Relaxed structures from a DFT study of these cases:
- atomic P on the Si/Ti-terminated TiSi(210) surface; axes b < c < a, 1.0 P atoms/nm²
- subsurface interstitial P under the Si/Ti-terminated TiSi(210) surface; axes b < c < a, 1.0 P atoms/nm²
- inward diffusion of P at the Si/Ti-terminated TiSi(210) surface; axes b < c < a, 1.0 P atoms/nm²
- outward diffusion of P at the Si/Ti-terminated TiSi(210) surface; axes b < c < a, 1.0 P atoms/nm²
- the transition state for diffusion of P into the Si/Ti-terminated TiSi(210) surface; axes b < c < a, 1.0 P atoms/nm²

They can include metastable forms, forms that only their symmetry keeps from distorting, and reference structures, such as a clean host or a free molecule. Many lattices were held, and may come from another functional. Learned potentials proposed many of the starting structures, and made any amorphous part.

A slab (1 P, 40 Si and 40 Ti atoms), relaxed in rev-vdW-DF2 with the first 24 atoms held:
81
Lattice="10.9641 0 0 -4.5495 8.8918 0 0 0 24" pbc="T T F"
Si 2.249 3.132 5.5
Si 7.063 4.437 5.5
Si -0.026 7.578 5.5
Si 4.788 8.883 5.5
Ti 0.701 1.08 5.642
Ti 4.493 4.382 5.642
Ti -1.574 5.526 5.642
Ti 2.218 8.828 5.642
Ti 3.853 1.25 6.136
Ti 8.75 2.393 6.136
Ti 1.578 5.696 6.136
Ti 6.475 6.839 6.136
Si 6.18 2.338 6.278
Si 0.03 3.644 6.278
Si 3.905 6.785 6.278
Si -2.245 8.089 6.278
Si -0.157 1.901 7.926
Si 4.657 3.206 7.926
Si -2.432 6.347 7.926
Si 2.382 7.652 7.926
Ti 2.087 3.151 8.068
Ti 6.984 4.295 8.068
Ti -0.188 7.597 8.068
Ti 4.709 8.741 8.068
Ti 1.442 0.029 8.576
Ti 6.35 1.151 8.574
Ti -0.834 4.472 8.579
Ti 4.076 5.596 8.572
Si 3.769 1.113 8.694
Si 8.591 2.405 8.698
Si 1.494 5.557 8.695
Si 6.317 6.853 8.697
Si 8.407 0.676 10.367
Si 2.261 1.98 10.365
Si 6.134 5.123 10.365
Si -0.014 6.421 10.367
Ti -0.317 1.923 10.495
Ti 4.585 3.066 10.491
Ti -2.588 6.366 10.498
Ti 2.307 7.509 10.492
Ti 7.748 3.24 10.972
Ti 1.679 4.388 10.97
Ti 5.474 7.688 10.971
Ti -0.593 8.833 10.963
Si 6.196 1.192 11.144
Si 3.921 5.641 11.142
Si -3.163 8.774 11.139
Si -0.889 4.325 11.152
Si -0.146 0.774 12.759
Si 3.746 3.879 12.752
Si -2.426 5.21 12.769
Si 1.468 8.317 12.755
Ti 8.238 0.707 12.965
Ti 2.19 1.817 12.958
Ti 5.961 5.162 12.954
Ti -0.105 6.257 12.97
Ti 5.334 1.992 13.439
Ti 3.07 6.446 13.446
Ti -3.011 7.605 13.426
Si 7.632 3.138 13.536
Ti -0.739 3.165 13.46
Si 1.544 4.352 13.542
Si 5.365 7.601 13.536
Si -0.734 8.788 13.53
Ti -0.167 0.61 15.271
Ti 3.62 3.905 15.264
Ti -2.488 5.051 15.302
Ti 1.345 8.363 15.265
Si 1.363 2.712 15.407
Si 6.175 3.905 15.414
Si -0.937 7.189 15.415
Si 3.936 8.365 15.438
Ti 2.953 0.809 15.687
Ti 7.857 1.896 15.686
Ti 0.72 5.26 15.734
Ti 5.615 6.349 15.675
Si 5.247 1.825 16.113
Si -0.892 3.085 16.132
Si 3.021 6.28 16.119
Si -3.18 7.632 16.097
P -1.079 5.037 17.319

A slab (1 P, 40 Si and 40 Ti atoms), relaxed in rev-vdW-DF2 with the first 24 atoms held:
81
Lattice="10.9641 0 0 -4.5495 8.8918 0 0 0 24" pbc="T T F"
Si 2.249 3.132 5.5
Si 7.063 4.437 5.5
Si -0.026 7.578 5.5
Si 4.788 8.883 5.5
Ti 0.701 1.08 5.642
Ti 4.493 4.382 5.642
Ti -1.574 5.526 5.642
Ti 2.218 8.828 5.642
Ti 3.853 1.25 6.136
Ti 8.75 2.393 6.136
Ti 1.578 5.696 6.136
Ti 6.475 6.839 6.136
Si 6.18 2.338 6.278
Si 0.03 3.644 6.278
Si 3.905 6.785 6.278
Si -2.245 8.089 6.278
Si -0.157 1.901 7.926
Si 4.657 3.206 7.926
Si -2.432 6.347 7.926
Si 2.382 7.652 7.926
Ti 2.087 3.151 8.068
Ti 6.984 4.295 8.068
Ti -0.188 7.597 8.068
Ti 4.709 8.741 8.068
Ti 1.443 0.028 8.578
Ti 6.354 1.151 8.576
Ti -0.833 4.475 8.573
Ti 4.075 5.597 8.572
Si 3.772 1.112 8.697
Si 8.593 2.404 8.7
Si 1.493 5.559 8.693
Si 6.315 6.858 8.705
Si 8.415 0.671 10.372
Si 2.264 1.978 10.364
Si 6.135 5.12 10.353
Si -0.014 6.424 10.366
Ti -0.31 1.915 10.501
Ti 4.591 3.064 10.492
Ti -2.59 6.367 10.495
Ti 2.31 7.512 10.495
Ti 7.749 3.241 10.968
Ti 1.686 4.388 10.96
Ti 5.477 7.678 11.011
Ti -0.589 8.837 10.974
Si 6.206 1.189 11.143
Si -0.885 4.323 11.138
Si 3.921 5.643 11.14
Si -3.159 8.772 11.146
Si 3.754 3.878 12.746
Si -0.138 0.75 12.771
Si -2.4 5.212 12.762
Si 1.475 8.32 12.763
Ti 2.194 1.824 12.949
Ti 5.982 5.193 12.929
Ti 8.249 0.688 12.977
Ti -0.081 6.268 12.958
Ti 5.345 1.977 13.437
Ti -0.712 3.14 13.424
Ti -3.004 7.604 13.439
Si 7.677 3.117 13.522
Si 1.541 4.353 13.52
Ti 3.072 6.45 13.452
Si -0.734 8.791 13.543
Si 5.377 7.591 13.637
Si 6.044 3.887 15.11
Ti 3.541 3.94 15.249
Ti -0.192 0.671 15.283
Ti -2.492 5.067 15.284
Ti 1.343 8.384 15.275
Si 1.323 2.734 15.416
Si -0.95 7.18 15.435
Si 3.928 8.418 15.505
Ti 2.94 0.833 15.686
Ti 0.704 5.286 15.683
Ti 7.841 2.034 15.789
Ti 5.673 6.26 15.827
Si 5.212 1.83 16.108
Si -0.869 3.202 16.099
Si 2.993 6.321 16.133
Si -3.182 7.7 16.086
P 6.946 4.325 17.102

A slab (1 P, 40 Si and 40 Ti atoms), relaxed in rev-vdW-DF2 with the first 24 atoms held:
81
Lattice="10.9641 0 0 -4.5495 8.8918 0 0 0 24" pbc="T T F"
Si 2.249 3.132 5.5
Si 7.063 4.437 5.5
Si -0.026 7.578 5.5
Si 4.788 8.883 5.5
Ti 0.701 1.08 5.642
Ti 4.493 4.382 5.642
Ti -1.574 5.526 5.642
Ti 2.218 8.828 5.642
Ti 3.853 1.25 6.136
Ti 8.75 2.393 6.136
Ti 1.578 5.696 6.136
Ti 6.475 6.839 6.136
Si 6.18 2.338 6.278
Si 0.03 3.644 6.278
Si 3.905 6.785 6.278
Si -2.245 8.089 6.278
Si -0.157 1.901 7.926
Si 4.657 3.206 7.926
Si -2.432 6.347 7.926
Si 2.382 7.652 7.926
Ti 2.087 3.151 8.068
Ti 6.984 4.295 8.068
Ti -0.188 7.597 8.068
Ti 4.709 8.741 8.068
Ti 1.443 0.029 8.575
Ti 6.35 1.152 8.574
Ti -0.832 4.474 8.578
Ti 4.076 5.595 8.569
Si 3.77 1.112 8.696
Si 8.592 2.406 8.699
Si 1.495 5.559 8.696
Si 6.317 6.854 8.698
Si 8.407 0.677 10.367
Si 2.261 1.977 10.367
Si 6.134 5.124 10.362
Si -0.014 6.423 10.368
Ti -0.315 1.918 10.5
Ti 4.586 3.066 10.49
Ti -2.589 6.369 10.498
Ti 2.308 7.512 10.493
Ti 7.748 3.242 10.971
Ti 1.681 4.387 10.971
Ti 5.471 7.689 10.971
Ti -0.595 8.833 10.971
Si 6.197 1.196 11.146
Si -0.884 4.319 11.147
Si 3.922 5.642 11.137
Si -3.166 8.774 11.146
Si -0.138 0.773 12.778
Si 3.747 3.881 12.751
Si -2.416 5.204 12.751
Si 1.478 8.328 12.762
Ti 5.965 5.163 12.949
Ti 8.247 0.721 12.969
Ti 2.199 1.82 12.958
Ti -0.082 6.266 12.96
Ti 5.334 2.004 13.441
Ti 3.061 6.436 13.431
Ti -3.003 7.581 13.431
Ti -0.75 3.149 13.459
Si 7.625 3.155 13.545
Si 1.534 4.343 13.543
Si 5.358 7.604 13.532
Si -0.731 8.791 13.538
Ti -0.172 0.629 15.321
Ti 3.603 3.943 15.262
Ti -2.492 5.107 15.251
Ti 1.336 8.382 15.273
Si 1.346 2.743 15.416
Si 6.167 3.95 15.427
Si -0.938 7.176 15.432
Si 3.912 8.381 15.408
Ti 2.964 0.833 15.686
Ti 7.842 1.948 15.743
Ti 0.715 5.297 15.7
Ti 5.617 6.382 15.683
Si 5.233 1.862 16.112
Si 2.999 6.315 16.111
Si -3.166 7.627 16.11
Si -0.894 3.289 16.172
P 9.553 1.357 17.312

A slab (1 P, 40 Si and 40 Ti atoms), relaxed in rev-vdW-DF2 with the first 24 atoms held:
81
Lattice="10.9641 0 0 -4.5495 8.8918 0 0 0 24" pbc="T T F"
Si 2.249 3.132 5.5
Si 7.063 4.437 5.5
Si -0.026 7.578 5.5
Si 4.788 8.883 5.5
Ti 0.701 1.08 5.642
Ti 4.493 4.382 5.642
Ti -1.574 5.526 5.642
Ti 2.218 8.828 5.642
Ti 3.853 1.25 6.136
Ti 8.75 2.393 6.136
Ti 1.578 5.696 6.136
Ti 6.475 6.839 6.136
Si 6.18 2.338 6.278
Si 0.03 3.644 6.278
Si 3.905 6.785 6.278
Si -2.245 8.089 6.278
Si -0.157 1.901 7.926
Si 4.657 3.206 7.926
Si -2.432 6.347 7.926
Si 2.382 7.652 7.926
Ti 2.087 3.151 8.068
Ti 6.984 4.295 8.068
Ti -0.188 7.597 8.068
Ti 4.709 8.741 8.068
Ti 1.442 0.029 8.576
Ti 6.349 1.151 8.571
Ti -0.83 4.475 8.581
Ti 4.078 5.597 8.576
Si 3.769 1.111 8.698
Si 8.589 2.415 8.702
Si 1.497 5.56 8.697
Si 6.319 6.85 8.696
Si 8.408 0.677 10.342
Si 2.264 1.978 10.369
Si 6.139 5.12 10.37
Si -0.009 6.425 10.371
Ti -0.311 1.924 10.493
Ti 4.586 3.068 10.495
Ti -2.584 6.363 10.502
Ti 2.315 7.516 10.496
Ti 7.752 3.238 11.004
Ti 1.687 4.391 10.971
Ti 5.472 7.69 10.957
Ti -0.586 8.834 10.98
Si 6.194 1.2 11.141
Si -0.885 4.327 11.15
Si 3.93 5.636 11.142
Si -3.158 8.767 11.141
Si -0.124 0.769 12.757
Si 3.747 3.873 12.761
Si -2.414 5.203 12.776
Si 1.478 8.331 12.766
Ti 8.257 0.762 12.895
Ti 2.201 1.813 12.963
Ti 5.971 5.126 12.972
Ti -0.072 6.267 12.968
Ti -0.735 3.155 13.438
Ti 3.063 6.416 13.446
Ti -2.984 7.593 13.439
Ti 5.348 2.009 13.452
Si 1.531 4.329 13.529
Si 5.411 7.551 13.495
Si -0.724 8.797 13.547
Si 7.648 3.15 13.626
Si 3.836 8.381 15.036
Ti -0.243 0.619 15.276
Ti 3.601 3.963 15.273
Ti -2.462 5.113 15.292
Ti 1.329 8.37 15.308
Si 1.321 2.728 15.427
Si -0.937 7.177 15.45
Si 6.199 3.975 15.5
Ti 2.971 0.834 15.7
Ti 0.729 5.291 15.683
Ti 7.924 1.833 15.808
Ti 5.522 6.466 15.773
P 2.966 6.27 16.03
Si 5.248 1.88 16.12
Si -0.905 3.243 16.103
Si -3.174 7.648 16.104
Si 4.395 8.692 17.247

A slab (1 P, 40 Si and 40 Ti atoms), relaxed in rev-vdW-DF2 with the first 24 atoms held:
81
Lattice="10.9641 0 0 -4.5495 8.8918 0 0 0 24" pbc="T T F"
Si 2.249 3.132 5.5
Si 7.063 4.437 5.5
Si -0.026 7.578 5.5
Si 4.788 8.883 5.5
Ti 0.701 1.08 5.642
Ti 4.493 4.382 5.642
Ti -1.574 5.526 5.642
Ti 2.218 8.828 5.642
Ti 3.853 1.25 6.136
Ti 8.75 2.393 6.136
Ti 1.578 5.696 6.136
Ti 6.475 6.839 6.136
Si 6.18 2.338 6.278
Si 0.03 3.644 6.278
Si 3.905 6.785 6.278
Si -2.245 8.089 6.278
Si -0.157 1.901 7.926
Si 4.657 3.206 7.926
Si -2.432 6.347 7.926
Si 2.382 7.652 7.926
Ti 2.087 3.151 8.068
Ti 6.984 4.295 8.068
Ti -0.188 7.597 8.068
Ti 4.709 8.741 8.068
Ti 1.443 0.029 8.581
Ti 6.35 1.151 8.579
Ti -0.833 4.475 8.575
Ti 4.072 5.598 8.566
Si 3.77 1.112 8.701
Si 8.593 2.402 8.692
Si 1.493 5.558 8.698
Si 6.314 6.861 8.701
Si 6.127 5.122 10.339
Si 8.406 0.674 10.368
Si 2.261 1.977 10.373
Si -0.018 6.424 10.371
Ti -0.313 1.914 10.501
Ti 4.588 3.067 10.492
Ti -2.592 6.367 10.495
Ti 2.302 7.515 10.499
Ti 7.743 3.246 10.942
Ti 1.68 4.388 10.977
Ti 5.471 7.682 10.999
Ti -0.597 8.837 10.984
Si 6.197 1.191 11.15
Si -0.889 4.32 11.141
Si 3.912 5.647 11.133
Si -3.166 8.769 11.15
Si 3.719 3.881 12.743
Si -0.15 0.749 12.774
Si -2.407 5.212 12.766
Si 1.457 8.318 12.77
Ti 5.969 5.188 12.899
Ti 8.236 0.668 12.97
Ti 2.184 1.812 12.971
Ti -0.088 6.261 12.967
Ti -0.718 3.143 13.434
Ti 3.06 6.448 13.439
Ti -3.018 7.597 13.44
Ti 5.329 1.986 13.459
Si 7.693 3.087 13.451
Si 1.532 4.349 13.547
Si 5.363 7.581 13.615
Si -0.745 8.784 13.563
P 6.102 3.896 14.958
Ti -0.197 0.647 15.29
Ti 3.624 3.924 15.293
Ti 8.374 5.016 15.289
Ti 1.314 8.377 15.29
Si 1.325 2.731 15.442
Si -0.996 7.145 15.436
Si 3.917 8.39 15.498
Ti 2.929 0.803 15.71
Ti 7.798 2.001 15.708
Ti 0.67 5.266 15.701
Ti 5.605 6.209 15.754
Si -0.921 3.184 16.099
Si 2.956 6.298 16.111
Si -3.236 7.625 16.106
Si 5.218 1.839 16.195
Si 6.403 3.977 17.187

A slab (1 P, 40 Si and 40 Ti atoms), relaxed in rev-vdW-DF2 with the first 24 atoms held:
81
Lattice="10.9641 0 0 -4.5495 8.8918 0 0 0 24" pbc="T T F"
Si 2.249 3.132 5.5
Si 7.063 4.437 5.5
Si -0.026 7.578 5.5
Si 4.788 8.883 5.5
Ti 0.701 1.08 5.642
Ti 4.493 4.382 5.642
Ti -1.574 5.526 5.642
Ti 2.218 8.828 5.642
Ti 3.853 1.25 6.136
Ti 8.75 2.393 6.136
Ti 1.578 5.696 6.136
Ti 6.475 6.839 6.136
Si 6.18 2.338 6.278
Si 0.03 3.644 6.278
Si 3.905 6.785 6.278
Si -2.245 8.089 6.278
Si -0.157 1.901 7.926
Si 4.657 3.206 7.926
Si -2.432 6.347 7.926
Si 2.382 7.652 7.926
Ti 2.087 3.151 8.068
Ti 6.984 4.295 8.068
Ti -0.188 7.597 8.068
Ti 4.709 8.741 8.068
Ti 1.452 0.039 8.597
Ti 6.361 1.151 8.598
Ti -0.839 4.473 8.587
Ti 4.063 5.595 8.586
Si 3.78 1.117 8.711
Si 8.591 2.428 8.706
Si 1.471 5.543 8.684
Si 6.32 6.842 8.655
Si 8.408 0.729 10.373
Si 2.284 2.017 10.385
Si 6.151 5.138 10.38
Si -0.051 6.412 10.378
Ti 2.23 7.456 10.408
Ti -0.297 1.936 10.519
Ti 4.597 3.082 10.521
Ti -2.598 6.397 10.505
Ti 5.651 7.763 10.873
Ti 7.752 3.259 11.022
Ti 1.676 4.414 10.993
Ti -0.547 8.848 11.006
Si 6.202 1.236 11.179
Si -0.898 4.332 11.176
Si 3.936 5.597 11.154
Si -3.081 8.827 11.184
P 3.727 7.733 12.177
Si -0.08 0.832 12.813
Si 3.742 3.907 12.834
Si -2.426 5.275 12.787
Si 1.452 8.385 12.829
Ti 2.219 1.848 12.996
Ti 5.936 5.223 12.994
Ti -0.08 6.291 13.002
Ti 8.298 0.954 13.16
Ti 5.348 2.028 13.486
Ti -0.779 3.195 13.493
Ti -2.999 7.647 13.474
Si 7.581 3.289 13.628
Si 1.483 4.302 13.58
Si -0.74 8.824 13.605
Si 5.428 7.651 13.703
Ti 2.904 6.346 13.816
Ti -0.243 0.683 15.332
Ti -2.489 5.142 15.312
Ti 3.566 3.957 15.36
Ti 1.322 8.402 15.362
Si 1.293 2.756 15.509
Si 6.16 3.985 15.52
Si -0.961 7.21 15.508
Ti 2.939 0.861 15.747
Ti 0.701 5.317 15.747
Si 3.896 8.414 15.686
Ti 7.864 1.979 15.769
Ti 5.555 6.398 15.817
Si -3.212 7.675 16.144
Si 5.234 1.88 16.157
Si -0.939 3.253 16.168
Si 2.972 6.303 16.413

A slab (1 P, 40 Si and 40 Ti atoms), relaxed in rev-vdW-DF2 with the first 24 atoms held:
81
Lattice="10.9641 0 0 -4.5495 8.8918 0 0 0 24" pbc="T T F"
Si 2.249 3.132 5.5
Si 7.063 4.437 5.5
Si -0.026 7.578 5.5
Si 4.788 8.883 5.5
Ti 0.701 1.08 5.642
Ti 4.493 4.382 5.642
Ti -1.574 5.526 5.642
Ti 2.218 8.828 5.642
Ti 3.853 1.25 6.136
Ti 8.75 2.393 6.136
Ti 1.578 5.696 6.136
Ti 6.475 6.839 6.136
Si 6.18 2.338 6.278
Si 0.03 3.644 6.278
Si 3.905 6.785 6.278
Si -2.245 8.089 6.278
Si -0.157 1.901 7.926
Si 4.657 3.206 7.926
Si -2.432 6.347 7.926
Si 2.382 7.652 7.926
Ti 2.087 3.151 8.068
Ti 6.984 4.295 8.068
Ti -0.188 7.597 8.068
Ti 4.709 8.741 8.068
Ti 4.071 5.588 8.525
Ti 1.442 0.03 8.598
Ti 6.347 1.154 8.592
Ti -0.837 4.475 8.584
Si 6.317 6.838 8.635
Si 3.77 1.113 8.709
Si 8.585 2.423 8.698
Si 1.472 5.552 8.69
Si 8.394 0.723 10.352
Si 2.268 2.001 10.386
Si 6.142 5.137 10.358
Si -0.033 6.42 10.389
Ti -0.315 1.929 10.519
Ti 4.592 3.058 10.536
Ti -2.605 6.397 10.499
Ti 2.288 7.504 10.503
Ti 5.626 7.768 10.827
Ti 7.715 3.246 10.989
Ti 1.613 4.376 10.991
Si 3.872 5.484 11.004
Ti -0.585 8.842 11.006
Si 6.193 1.191 11.188
Si -0.943 4.327 11.163
Si -3.112 8.815 11.187
P 3.924 7.333 12.289
Si -0.134 0.794 12.812
Si 3.662 3.899 12.833
Si -2.498 5.23 12.769
Si 1.399 8.343 12.843
Ti 8.227 0.78 13.04
Ti 2.167 1.822 13.002
Ti 5.833 5.254 12.973
Ti -0.145 6.261 13.009
Ti 5.272 2.014 13.473
Ti -0.846 3.15 13.474
Ti -3.014 7.618 13.461
Si 7.536 3.199 13.572
Si 1.409 4.265 13.576
Si -0.779 8.807 13.604
Ti 2.765 6.333 13.941
Si 5.456 7.654 13.862
Ti -2.55 5.102 15.289
Ti -0.305 0.691 15.353
Ti 3.505 3.925 15.37
Ti 1.26 8.379 15.382
Si 1.233 2.735 15.525
Si 6.102 3.938 15.458
Si -1.023 7.178 15.507
Ti 2.877 0.832 15.74
Ti 7.801 1.929 15.716
Ti 0.646 5.286 15.745
Si 3.839 8.37 15.742
Ti 5.496 6.328 15.914
Si 5.173 1.853 16.146
Si -1.014 3.223 16.15
Si -3.279 7.645 16.138
Si 2.925 6.261 16.507

A slab (1 P, 40 Si and 40 Ti atoms), relaxed in rev-vdW-DF2 with the first 24 atoms held:
81
Lattice="10.9641 0 0 -4.5495 8.8918 0 0 0 24" pbc="T T F"
Si 2.249 3.132 5.5
Si 7.063 4.437 5.5
Si -0.026 7.578 5.5
Si 4.788 8.883 5.5
Ti 0.701 1.08 5.642
Ti 4.493 4.382 5.642
Ti -1.574 5.526 5.642
Ti 2.218 8.828 5.642
Ti 3.853 1.25 6.136
Ti 8.75 2.393 6.136
Ti 1.578 5.696 6.136
Ti 6.475 6.839 6.136
Si 6.18 2.338 6.278
Si 0.03 3.644 6.278
Si 3.905 6.785 6.278
Si -2.245 8.089 6.278
Si -0.157 1.901 7.926
Si 4.657 3.206 7.926
Si -2.432 6.347 7.926
Si 2.382 7.652 7.926
Ti 2.087 3.151 8.068
Ti 6.984 4.295 8.068
Ti -0.188 7.597 8.068
Ti 4.709 8.741 8.068
Ti 1.45 0.036 8.593
Ti 6.338 1.158 8.598
Ti -0.841 4.466 8.588
Ti 4.071 5.596 8.603
Si 3.774 1.105 8.703
Si 8.582 2.415 8.668
Si 1.489 5.555 8.706
Si 6.315 6.872 8.742
Si 8.286 0.572 10.207
Ti -0.149 1.964 10.381
Si 2.339 1.975 10.402
Si 6.116 5.147 10.401
Si -0.038 6.412 10.376
Ti 4.602 3.078 10.518
Ti -2.599 6.347 10.528
Ti 2.264 7.467 10.52
Ti 7.689 3.24 10.977
Ti 1.688 4.375 11
Ti -0.622 8.801 10.998
Ti 5.432 7.756 11.08
Si 6.125 1.149 11.196
Si -0.884 4.343 11.168
Si 3.918 5.655 11.206
Si -3.159 8.758 11.167
P 9.206 1.621 11.946
Si 3.753 3.867 12.805
Si -2.443 5.151 12.805
Si 1.365 8.227 12.781
Si 0.014 0.669 12.961
Ti 2.235 1.805 13.006
Ti 5.95 5.129 13.034
Ti -0.129 6.202 12.995
Ti 7.974 0.518 13.469
Ti 5.289 1.946 13.509
Ti -0.741 3.127 13.538
Ti 3.02 6.412 13.536
Ti -3.038 7.518 13.49
Si 1.537 4.298 13.584
Si -0.785 8.727 13.59
Si 7.566 3.141 13.701
Si 5.312 7.56 13.695
Ti 3.578 3.866 15.332
Ti -2.497 5.046 15.339
Ti 1.326 8.324 15.324
Ti -0.223 0.589 15.442
Si 1.309 2.691 15.541
Si -0.967 7.127 15.499
Si 6.153 3.89 15.558
Ti 2.935 0.783 15.733
Ti 0.659 5.219 15.727
Ti 5.594 6.305 15.823
Si 3.929 8.31 15.819
Ti 7.856 1.88 15.872
Si 5.214 1.795 16.195
Si -0.935 3.168 16.208
Si 2.944 6.202 16.21
Si -3.195 7.574 16.179

A slab (1 P, 40 Si and 40 Ti atoms), relaxed in rev-vdW-DF2 with the first 24 atoms held:
81
Lattice="10.9641 0 0 -4.5495 8.8918 0 0 0 24" pbc="T T F"
Si 2.249 3.132 5.5
Si 7.063 4.437 5.5
Si -0.026 7.578 5.5
Si 4.788 8.883 5.5
Ti 0.701 1.08 5.642
Ti 4.493 4.382 5.642
Ti -1.574 5.526 5.642
Ti 2.218 8.828 5.642
Ti 3.853 1.25 6.136
Ti 8.75 2.393 6.136
Ti 1.578 5.696 6.136
Ti 6.475 6.839 6.136
Si 6.18 2.338 6.278
Si 0.03 3.644 6.278
Si 3.905 6.785 6.278
Si -2.245 8.089 6.278
Si -0.157 1.901 7.926
Si 4.657 3.206 7.926
Si -2.432 6.347 7.926
Si 2.382 7.652 7.926
Ti 2.087 3.151 8.068
Ti 6.984 4.295 8.068
Ti -0.188 7.597 8.068
Ti 4.709 8.741 8.068
Ti 1.441 0.029 8.582
Ti 6.35 1.152 8.578
Ti -0.835 4.474 8.578
Ti 4.079 5.595 8.569
Si 3.769 1.112 8.695
Si 8.591 2.405 8.699
Si 1.5 5.553 8.701
Si 6.316 6.853 8.696
Si 8.41 0.677 10.371
Si 2.262 1.988 10.365
Si 6.14 5.123 10.365
Si -0.011 6.419 10.361
Ti -0.314 1.931 10.496
Ti 4.596 3.062 10.486
Ti -2.586 6.381 10.49
Ti 2.309 7.511 10.497
Ti 7.751 3.238 10.977
Ti 1.683 4.391 10.994
Ti 5.481 7.69 10.972
Ti -0.591 8.836 10.971
Si 3.927 5.636 11.13
Si -3.163 8.787 11.15
Si 6.201 1.187 11.153
Si -0.887 4.329 11.154
Si 3.755 3.877 12.747
Si -2.464 5.217 12.733
Si -0.157 0.791 12.758
Si 1.465 8.309 12.773
Ti 8.23 0.712 12.976
Ti 2.175 1.857 12.96
Ti 5.954 5.16 12.962
Ti -0.122 6.268 12.952
Ti 5.341 1.989 13.448
Ti 3.114 6.463 13.405
Ti -3.019 7.612 13.444
Ti -0.746 3.204 13.481
Si 7.63 3.156 13.55
Si 5.369 7.608 13.535
Si -0.751 8.82 13.526
Si 1.598 4.409 13.627
P -0.088 5.311 15.244
Ti -0.222 0.61 15.262
Si 1.32 2.636 15.328
Ti 3.599 3.834 15.277
Ti -2.539 5.081 15.27
Ti 1.31 8.284 15.279
Si -1.096 7.303 15.415
Si 3.908 8.351 15.429
Si 6.176 3.886 15.454
Ti 2.971 0.84 15.721
Ti 7.902 1.91 15.687
Ti 5.603 6.333 15.664
Si 5.299 1.772 16.123
Si 3.02 6.236 16.066
Si -3.268 7.637 16.173
Si -0.859 3.085 16.302
Ti 1.352 4.582 16.944

A slab (1 P, 40 Si and 40 Ti atoms), relaxed in rev-vdW-DF2 with the first 24 atoms held:
81
Lattice="10.9641 0 0 -4.5495 8.8918 0 0 0 24" pbc="T T F"
Si 2.249 3.132 5.5
Si 7.063 4.437 5.5
Si -0.026 7.578 5.5
Si 4.788 8.883 5.5
Ti 0.701 1.08 5.642
Ti 4.493 4.382 5.642
Ti -1.574 5.526 5.642
Ti 2.218 8.828 5.642
Ti 3.853 1.25 6.136
Ti 8.75 2.393 6.136
Ti 1.578 5.696 6.136
Ti 6.475 6.839 6.136
Si 6.18 2.338 6.278
Si 0.03 3.644 6.278
Si 3.905 6.785 6.278
Si -2.245 8.089 6.278
Si -0.157 1.901 7.926
Si 4.657 3.206 7.926
Si -2.432 6.347 7.926
Si 2.382 7.652 7.926
Ti 2.087 3.151 8.068
Ti 6.984 4.295 8.068
Ti -0.188 7.597 8.068
Ti 4.709 8.741 8.068
Ti 1.445 0.031 8.578
Ti 6.349 1.151 8.582
Ti -0.833 4.476 8.562
Ti 4.072 5.598 8.584
Si 3.772 1.115 8.713
Si 8.59 2.405 8.693
Si 1.503 5.55 8.704
Si 6.314 6.853 8.691
Si -0.013 6.427 10.337
Si 8.408 0.68 10.366
Si 2.265 1.989 10.391
Si 6.122 5.133 10.361
Ti -0.309 1.917 10.484
Ti 4.588 3.072 10.505
Ti -2.592 6.377 10.47
Ti 2.307 7.521 10.502
Ti 7.732 3.244 10.953
Ti 1.669 4.396 11.019
Ti 5.482 7.691 10.969
Ti -0.58 8.83 11.005
Si -0.902 4.332 11.112
Si -3.137 8.767 11.139
Si 6.199 1.196 11.161
Si 3.911 5.649 11.165
Si -0.111 0.719 12.735
Si -2.479 5.218 12.697
Si 3.765 3.884 12.781
Si 1.496 8.33 12.797
Ti -0.114 6.316 12.881
Ti 8.254 0.715 12.959
Ti 2.186 1.848 13.023
Ti 5.953 5.177 12.954
Ti -0.798 3.044 13.307
Ti 5.34 2.002 13.47
Si 7.604 3.164 13.529
Ti 3.088 6.457 13.498
Ti -2.977 7.603 13.459
Si 5.381 7.604 13.534
Si 1.581 4.347 13.643
Si -0.706 8.796 13.602
P -0.42 4.827 14.727
Ti -0.12 0.673 15.25
Ti 3.602 3.962 15.317
Ti -2.627 5.18 15.278
Ti 1.418 8.396 15.327
Si 6.156 3.911 15.418
Si 4.015 8.443 15.433
Si 1.39 2.751 15.625
Si -0.86 7.245 15.644
Ti 2.999 0.865 15.735
Ti 7.868 1.939 15.679
Ti 5.721 6.396 15.667
Si 5.281 1.845 16.162
Si 3.233 6.381 16.21
Si -3.132 7.693 16.163
Si -0.895 3.084 16.259
Ti 1.016 5.428 16.315
